First-principles data

r²SCAN gives an additional F atom in a-Ru37Ta37N26 (one amorphous cell, bottleneck saddle of the minimum-barrier percolation path, Ta 2.07 Å, Ta 2.12 Å, Ru 2.17 Å nearby, zero-point energy excluded) (remark: not checked against measurements; for H in metallic glasses such barriers are mostly above the measured ones; a learned potential made the glass) an energy barrier to permeation per permeating atom measured from gas-phase F2 of -0.47 eV.
RPBE on rescaled r2SCAN geometries gives an additional B atom in a-WSi2 (averaged over structural models, ZPE neglected) (remark: not checked against measurements; for H in metallic glasses such barriers are mostly above the measured ones; a learned potential made the glass) an activation energy of permeation per atom, relative to α-rhombohedral B of 1.70 eV.
RPBE on rescaled r2SCAN geometries gives an additional Cl atom in a-TiSi (highest transition state along the easiest infinite diffusion path in a single cell, Ti neighbor distances 2.18/2.24/2.35 Å, no ZPVE) (remark: not checked against measurements; one hop may have a higher saddle; for H in metallic glasses such barriers are mostly above the measured ones; a learned potential made the glass) an energy barrier to permeation per permeating atom measured from gas-phase Cl2 of 2.63 eV.
r²SCAN predicts that an additional O atom in a-Mo36Si18N46 (in one cell, at the highest saddle of the easiest endless path, with nearby atoms Si 1.61, Mo 1.89, N 2.22 Å away, without zero-point energy) (remark: not checked against measurements; for H in metallic glasses such barriers are mostly above the measured ones; a learned potential made the glass) has a permeation activation energy (per atom, referenced to gas-phase triplet O2) of -0.74 eV and an energy barrier to diffusion E_diff of 2.67 eV.
r²SCAN gives an additional Cl atom in a-W2N (averaged over structural models, ZPE neglected) (remark: not checked against measurements; a cell of the glass isn't fully settled; the settled glass's own saddles weren't calculated, which makes the barrier unsure; an unconverged hop may be higher; the glass itself settled at a saddle, which makes this unsure; leaves out a cell with no converged saddle; for H in metallic glasses such barriers are mostly above the measured ones; a learned potential made the glass) an energy barrier to permeation per permeating atom measured from gas-phase Cl2 of 4.01 eV.
PBEsol on rescaled r2SCAN geometries predicts that an additional F atom in a-Cu50Ta50 (in one cell, at the highest saddle of the easiest endless path, with nearby atoms Cu 2.04, Ta 2.07, Ta 2.17, Cu 2.25 Å away, without zero-point energy) (remark: not checked against measurements; for H in metallic glasses such barriers are mostly above the measured ones; a learned potential made the glass) has an energy barrier to permeation per permeating atom measured from gas-phase F2 of -0.72 eV and an energy barrier to diffusion E_diff of 1.70 eV.
RPBE on rescaled r2SCAN geometries gives an extra N atom in amorphous Ru80P20 (in one cell, at the highest saddle of the easiest endless path, with nearby atoms Ru 1.87, Ru 1.89, Ru 1.93 Å away, without zero-point energy) (remark: not checked against measurements; for H in metallic glasses such barriers are mostly above the measured ones; a learned potential made the glass) an energy barrier to permeation per permeating atom measured from gas-phase N2 of 2.01 eV and an energy barrier to diffusion E_diff of 1.30 eV.